Calculated properties

1. Bi(SO4)F [C2/m]: DFT-r2SCAN electrons per atom (filled shells, Bi 6s) 1.9, band centre from the valence band top (filled shells, Bi 6s) -7.59 eV, electrons per atom (filled shells, Bi 6p) 1.1, band centre from the valence band top (filled shells, Bi 6p) -4.99 eV, electrons per atom (filled shells, S 3p) 1.2, band centre from the valence band top (filled shells, S 3p) -6.05 eV
2. Pd8In2S [Immm]: DFT-r2SCAN field gradient Vzz (In) -5.13 ×10²¹ V/m², field gradient's asymmetry (In) 0.01, quadrupole coupling size (In) 95.8 MHz, highest NQR line (In) 16.0 MHz, field gradient Vzz (S) -1.92 ×10²¹ V/m², field gradient's asymmetry (S) 0.71
3. Ni2FeAl [Fm-3m]: DFT-r2SCAN interband ε2 (3 eV) 12, interband ε2 (5 eV) 6.2
4. Nb2MoRh [P4/mmm]: DFT-r2SCAN nearest neighbours (Nb–Mo) 2.77 Å, nearest neighbours (Nb–Rh) 2.77 Å
5. Mg8Ga3Sn2 [Cmmm], 119Sn Mössbauer spectrum: DFT-r2SCAN isomer shift against CaSnO3 or SnO2 (Sn) 1.87 mm/s, quadrupole splitting (Sn) -0.71 mm/s, field gradient Vzz (Sn) 8.58 ×10²¹ V/m², field gradient's asymmetry (Sn) 0.13
6. UZr2Se6 [P-31m]: r²SCAN+rVV10 nearest neighbours (Zr–Se) 2.70 Å, nearest neighbours (U–Se) 2.81 Å
7. Ti3NbV2(PO4)6 [R3]: r²SCAN+U nearest neighbours (P–O) 1.50 Å, nearest neighbours (Nb–O) 1.92 Å, nearest neighbours (Ti–O) 1.97 Å, nearest neighbours (V–O) 2.17 Å
8. MnAl2SeS3 [P1]: DFT-r2SCAN bulk over shear modulus 1.86, longitudinal sound speed 5.01 km/s, transverse sound speed 2.80 km/s, mean sound speed 3.12 km/s, Debye temperature 329 K, minimum lattice thermal conductivity 0.74 W/(m K)
9. CdSnSCl2 [Cmcm]: r²SCAN+rVV10 shifted to the HSE06 gap refractive index at 589 nm (along a) 2.47, refractive index at 589 nm (along b) 2.37, refractive index at 589 nm (along c) 2.40
10. Sr3Mn2NbO9 [P-3m1]: r²SCAN+U quadrupole coupling size (Nb) 37.7 MHz, highest NQR line (Nb) 6.26 MHz
11. Ba2PdAg [P21/m]: DFT-r2SCAN plasma frequency 3.43 eV, rms Fermi velocity 4.99 ×10⁵ m/s, resistivity times mean free path 22.1 ×10⁻¹⁶ Ω m², lowest plasma frequency 3.11 eV, highest plasma frequency 3.76 eV, resistivity times mean free path along best axis 19.4 ×10⁻¹⁶ Ω m²
12. HfTiMnRh [P4mm]: DFT-r2SCAN reflectance (450 nm) 57 %, reflectance (550 nm) 53 %, reflectance (633 nm) 52 %, reflectance (650 nm) 53 %
13. Sr2InIO6 [C2/m]: DFT-HSE06 computed least direct gap 2.75 eV, computed band gap with spin-orbit coupling 1.86 eV, computed least direct gap with spin-orbit coupling 2.68 eV
14. PbAu2F8 [I422]: DFT-r2SCAN formation energy -1.6 eV/atom
15. CeNiPuO6 [P-31c]: r²SCAN+U nearest neighbours (Ni–O) 2.06 Å, nearest neighbours (Pu–O) 2.06 Å, nearest neighbours (Ce–O) 2.28 Å
16. MoCr10C3 [Fm-3m]: DFT-r2SCAN nearest neighbours (Cr–C) 2.13 Å, nearest neighbours (Mo–Cr) 2.52 Å
17. BaScAu [P4/nmm]: DFT-r2SCAN net magnetic moment 0.0 μB/atom
18. CuSH [P21]: r²SCAN with spin–orbit coupling valence spin splitting 8 meV, valence spin splitting coefficient α 0.17 eV Å, conduction spin splitting 8 meV
19. Ti2GeSi [Amm2]: DFT-r2SCAN reflectance (450 nm) 43 %, reflectance (550 nm) 50 %, reflectance (633 nm) 52 %, reflectance (650 nm) 53 %
20. MgV3O(PO4)3 [P21/m]: r²SCAN+U computed band gap 0.9 eV
21. Mg3In8 [C2/m]: DFT-r2SCAN absorption of a small sphere in water (400 to 700 nm) 3.6 μm²/μm³, absorption of a small sphere in water (700 to 1350 nm) 0.98 μm²/μm³
22. ScPdZn2 [Cmcm]: DFT-r2SCAN plasma frequency 4.52 eV, rms Fermi velocity 4.99 ×10⁵ m/s, resistivity times mean free path 12.8 ×10⁻¹⁶ Ω m², lowest plasma frequency 3.15 eV, highest plasma frequency 5.23 eV, resistivity times mean free path along best axis 10.4 ×10⁻¹⁶ Ω m²
23. ScPtIn4 [Cmcm]: DFT-r2SCAN absorption of a small sphere in water (400 to 700 nm) 11 μm²/μm³, absorption of a small sphere in water (700 to 1350 nm) 3.9 μm²/μm³
24. Y2Ir2Cu [Immm]: DFT-r2SCAN interband ε2 (0.5 eV) 51, interband ε2 (0.75 eV) 47, interband ε2 (1 eV) 29, interband ε2 (1.25 eV) 22, interband ε2 (1.5 eV) 18, interband ε2 (2 eV) 16
25. Ho3InN [Pm-3m]: DFT-r2SCAN (remark: metallic, and in good metals electrons carry most of the heat) bulk over shear modulus 1.33, longitudinal sound speed 4.52 km/s, transverse sound speed 2.77 km/s, mean sound speed 3.06 km/s, Debye temperature 327 K, minimum lattice thermal conductivity 0.72 W/(m K)
26. Pd2CuZn3 [P4/mmm]: DFT-r2SCAN absorption of a small sphere in water (400 to 700 nm) 28 μm²/μm³, absorption of a small sphere in water (700 to 1350 nm) 2.7 μm²/μm³
27. Ca2ZnSi2O7 [P-421m]: DFT-HSE06 computed least direct gap 6.26 eV, computed band gap with spin-orbit coupling 5.91 eV
28. MgPt7Si2 [I4/mmm]: DFT-r2SCAN width of hyperbolic range 0.00 eV, mean interband ε2 from 800 to 2500 nm 47
29. Sr2In [P-62m]: DFT-r2SCAN shear modulus 12.7 GPa, Young's modulus 32.2 GPa, Poisson ratio 0.26, density 3.94 g/cm³, hydrostatic bulk modulus 22.6 GPa, universal anisotropy index 0.73
30. La2Ni4SnAs3 [P-4m2]: DFT-r2SCAN volume 18 Å³/atom
31. ZnIn4P4S [R3m]: r²SCAN+rVV10 shear modulus 32.7 GPa, Young's modulus 84.9 GPa, Poisson ratio 0.30, density 4.63 g/cm³, hydrostatic bulk modulus 70.4 GPa, universal anisotropy index 0.71
32. magnesium monosulfide (MgS) [P42/mnm]: DFT-r2SCAN hole mass (in the ab plane) 1.4 m_e, hole mass (along c) 2.8 m_e